lead tin telluride (Pb₃SnTe₄) (space group Cmmm, orthorhombic) | PET-OMat-S (machine-learned potential) | polycrystalline shear modulus in the Voigt-Reuss-Hill approximation: 18.54 GPa | E_Hill: 47.74 GPa | Poisson's ratio (Voigt–Reuss–Hill average): 0.288 | polycrystalline longitudinal sound velocity: 2.890 km s⁻¹ | transverse sound velocity vt of the polycrystalline aggregate: 1.578 km s⁻¹ | Debye temperature derived from elastic moduli: 160.4 K
LaGa₂ intermetallic (space group P6/mmm, hexagonal), keeping the YGa₂ lattice | DFT (PBEsol) (remark: doubtful) | polycrystalline shear modulus in the Voigt-Reuss-Hill approximation: 68.26 GPa | E_Hill: 171.8 GPa | elastic constant C33: 125.9 GPa | Poisson's ratio (Voigt–Reuss–Hill average): 0.258 | polycrystalline longitudinal sound velocity: 5.239 km s⁻¹ | transverse sound velocity vt of the polycrystalline aggregate: 2.991 km s⁻¹
gallium scandium nitride (Ga₅Sc₃N₈) (space group P3m1, trigonal) | PET-OMat-S (machine-learned potential) | polycrystalline shear modulus in the Voigt-Reuss-Hill approximation: 67.12 GPa | E_Hill: 175.1 GPa | elastic constant C11: 257.8 GPa | elastic constant C12: 100.2 GPa | elastic constant C13: 94.28 GPa | elastic constant C33: 250.6 GPa
cesium tantalum niobium oxide (Cs₂TaNbO₆) (space group P4/mmm, tetragonal) | RPBE | polycrystalline shear modulus in the Voigt-Reuss-Hill approximation: 108.3 GPa | E_Hill: 262.3 GPa | elastic constant C11: 294.0 GPa | elastic constant C12: 78.73 GPa | elastic constant C13: 79.25 GPa
ZnSiN₂ (zinc silicon nitride) (space group P3m1, trigonal) | PET-OMAD-S (machine-learned potential) | polycrystalline shear modulus in the Voigt-Reuss-Hill approximation: 94.20 GPa | E_Hill: 241.0 GPa | elastic constant C11: 321.1 GPa | elastic constant C12: 124.0 GPa | elastic constant C13: 90.27 GPa | elastic constant C33: 386.6 GPa
CoBi intermetallic (space group P6₃/mmc, hexagonal) | PET-OMat-S (machine-learned potential) | polycrystalline shear modulus in the Voigt-Reuss-Hill approximation: 44.89 GPa | E_Hill: 115.1 GPa | elastic constant C11: 128.7 GPa | elastic constant C12: 54.16 GPa | elastic constant C13: 72.08 GPa | elastic constant C33: 143.7 GPa
yttrium scandium aluminum nitride (YScAl₂N₄) (space group P2/m, monoclinic) | DFT-LDA | polycrystalline shear modulus in the Voigt-Reuss-Hill approximation: 137.0 GPa | E_Hill: 341.9 GPa
yttrium aluminum oxide (Y₃AlO₆) (space group R3, rhombohedral) | SevenNet-0 (machine-learned potential) | polycrystalline shear modulus in the Voigt-Reuss-Hill approximation: 64.85 GPa | E_Hill: 168.7 GPa | elastic constant C11: 268.8 GPa | elastic constant C12: 134.1 GPa | elastic constant C13: 87.38 GPa | elastic constant C33: 168.7 GPa
Al1 C1 Nb1 Si1 (space group R3m, rhombohedral) | SevenNet-l3i5 (machine-learned potential) (remark: doubtful: it relaxed to a cell whose proportions differ from the given one's by over 8%) | polycrystalline shear modulus in the Voigt-Reuss-Hill approximation: 52.93 GPa | E_Hill: 144.3 GPa | elastic constant C11: 243.6 GPa | elastic constant C12: 124.4 GPa | elastic constant C13: 134.5 GPa | elastic constant C33: 321.5 GPa
titanium niobium sulfide (TiNbS₄) (space group Cmmm, orthorhombic) | PET-OMat-S (machine-learned potential) | polycrystalline shear modulus in the Voigt-Reuss-Hill approximation: 26.56 GPa | E_Hill: 72.26 GPa | total-energy difference E − E_R3̄m: -263.0 meV/atom | Poisson's ratio (Voigt–Reuss–Hill average): 0.360 | polycrystalline longitudinal sound velocity: 5.755 km s⁻¹ | transverse sound velocity vt of the polycrystalline aggregate: 2.689 km s⁻¹
barium tin oxide (BaSnO₂) (space group P4mm, tetragonal) | rev-vdW-DF2 | polycrystalline shear modulus in the Voigt-Reuss-Hill approximation: 25.74 GPa | E_Hill: 67.00 GPa | elastic constant C11: 98.36 GPa | elastic constant C12: 83.24 GPa | elastic constant C13: 46.23 GPa
Co₁₀NiCu intermetallic (space group P3m1, trigonal) | EAM (force field) | polycrystalline shear modulus in the Voigt-Reuss-Hill approximation: 66.58 GPa | E_Hill: 177.6 GPa | elastic constant C11: 264.5 GPa | elastic constant C12: 151.1 GPa | elastic constant C13: 110.2 GPa | elastic constant C33: 332.5 GPa